{"compound": "Al2 Ti1", "space_group": "I41/amd", "system": "+1% (001) biaxial strain", "method": "TPSS", "N(E) within ~0.4 eV of E_F [states/eV per atom]": 0.457}
{"compound": "Ga1 Mn4 Nb4 Ni4 Tl3", "space_group": "P-43m", "system": "in the Nb4Mn4Ni4Al3Ga lattice", "method": "HISS", "N(E) within ~0.4 eV of E_F [states/eV per atom]": 0.442}
{"compound": "Pb1 Pd1", "space_group": "Pnma", "system": "in the PdSn lattice", "method": "DFT-LDA", "N(E) within ~0.4 eV of E_F [states/eV per atom]": 0.306}
{"compound": "Fe10 Ga5 Si1", "space_group": "Immm", "method": "DFT (PBEsol)", "N(E) within ~0.4 eV of E_F [states/eV per atom]": 0.957, "DOS spin polarization near E_F [%]": -43.92, "largest atomic spin magnetic moment [μB]": 2.455}
{"compound": "Fe2 Mn1 Sn1", "space_group": "P4/mmm", "method": "TASK", "N(E) within ~0.4 eV of E_F [states/eV per atom]": 0.738, "DOS spin polarization near E_F [%]": -47.04, "largest atomic spin magnetic moment [μB]": 3.917}
{"compound": "Hf4Si5Ge3", "space_group": "Cm", "method": "rMS-RPBEl", "N(E) within ~0.4 eV of E_F [states/eV per atom]": 0.298}
{"compound": "Ag14 Al1 Co1", "space_group": "Cmmm", "method": "HSE06 hybrid DFT", "N(E) within ~0.4 eV of E_F [states/eV per atom]": 0.228, "DOS spin polarization near E_F [%]": -2.14, "largest atomic spin magnetic moment [μB]": 2.051}
{"compound": "H2 Mn1", "space_group": "I4/mmm", "system": "at 15 GPa", "method": "HSE06 hybrid DFT", "remark": "not the ground state", "N(E) within ~0.4 eV of E_F [states/eV per atom]": 0.176, "largest atomic spin magnetic moment [μB]": 2.362}
{"compound": "SnGe3Si10", "space_group": "R3m", "system": "+2% biaxial strain in the (0001) plane", "method": "OFR2", "N(E) within ~0.4 eV of E_F [states/eV per atom]": 0.069}
{"compound": "Al4 C5 Zr2", "space_group": "R-3m", "system": "-0.75% (10-10) biaxial strain", "method": "r2SCAN meta-GGA", "N(E) within ~0.4 eV of E_F [states/eV per atom]": 0.153, "elastic strain energy [meV atom⁻¹]": 1.822, "mean in-plane normal stress in the tension-positive convention [GPa]": -3.269}
{"compound": "Cd1 Pr1 Se3 Tl1", "space_group": "Cmcm", "method": "DFT (PBEsol)", "N(E) within ~0.4 eV of E_F [states/eV per atom]": 0.937, "DOS spin polarization near E_F [%]": 99.97, "largest atomic spin magnetic moment [μB]": 2.028}
{"compound": "Cu1 In1 S1", "space_group": "R-3m", "method": "N12", "remark": "doubtful: the k-mesh, or the interpolation on it, may be too coarse", "N(E) within ~0.4 eV of E_F [states/eV per atom]": 0.346}
{"compound": "Ba2 Mn1 Nb1 O6", "space_group": "Fm-3m", "system": "spin polarisation off", "method": "r²SCAN+rVV10", "N(E) within ~0.4 eV of E_F [states/eV per atom]": 0.618}
{"compound": "Hf1 S4 Se2 Sn3 Te2", "space_group": "Cm", "system": "-2.4% (001) biaxial strain", "method": "rev-vdW-DF2", "N(E) within ~0.4 eV of E_F [states/eV per atom]": 0.269, "elastic strain energy [meV atom⁻¹]": 6.299, "mean in-plane normal stress in the tension-positive convention [GPa]": -1.607}
{"compound": "Fe2 O9 Ru1 Sr3", "space_group": "P4/mmm", "method": "DFT (PBEsol)", "N(E) within ~0.4 eV of E_F [states/eV per atom]": 0.414, "DOS spin polarization near E_F [%]": -14.82, "largest atomic spin magnetic moment [μB]": 2.859}
{"compound": "Ga1 Ru2 Zn1", "space_group": "I4/mmm", "method": "HISS", "N(E) within ~0.4 eV of E_F [states/eV per atom]": 0.618}
{"compound": "Al1 La1 Mg1 Y1", "space_group": "P-43m", "method": "WC", "N(E) within ~0.4 eV of E_F [states/eV per atom]": 0.804}
{"compound": "Au1 Mn1", "space_group": "P4/mmm", "system": "in the MnPd lattice", "method": "HSE06 hybrid DFT", "N(E) within ~0.4 eV of E_F [states/eV per atom]": 0.317, "largest atomic spin magnetic moment [μB]": 4.253, "observed": "unstrained Au1 Mn1 (CsCl type, tetragonally distorted at room temperature, P4/mmm): ordered moment 4.6 μB (for Mn, extrapolated to 0 K)"}
{"compound": "Al6 B1 P6 Sb1", "space_group": "R3m", "method": "r2SCAN meta-GGA", "N(E) within ~0.4 eV of E_F [states/eV per atom]": 0.086}
{"compound": "Cu4Ag2PdIn3Sn2", "space_group": "Pm", "method": "DFT (PBEsol)", "N(E) within ~0.4 eV of E_F [states/eV per atom]": 0.358}
{"compound": "Mg1 Ni2 Zr1", "space_group": "Fm-3m", "method": "HSE06 hybrid DFT", "N(E) within ~0.4 eV of E_F [states/eV per atom]": 0.510}
{"compound": "Al10 Cu2 Nb1 Ta1 Ti2", "space_group": "I4/mmm", "method": "DFT (PBEsol)", "N(E) within ~0.4 eV of E_F [states/eV per atom]": 0.681, "shear modulus (VRH average) [GPa]": 73.16, "Hill-averaged Young's modulus [GPa]": 182.8, "c11 [GPa]": 294.8, "c12 [GPa]": 26.61, "c13 [GPa]": 66.09}
{"compound": "C7 Si2 Ta5", "space_group": "R3m", "system": "in the Ge5Si2C7 lattice", "method": "rev-vdW-DF2", "N(E) within ~0.4 eV of E_F [states/eV per atom]": 0.691}
{"compound": "Be8 Hf1 Nb3", "space_group": "Fmmm", "method": "r²SCAN-L", "N(E) within ~0.4 eV of E_F [states/eV per atom]": 0.404}